Calculated properties

ZrCo$_2$Sb$_2$ [I4/mmm, tetragonal]
functional: r²SCAN
energy of formation: -0.04 eV per atom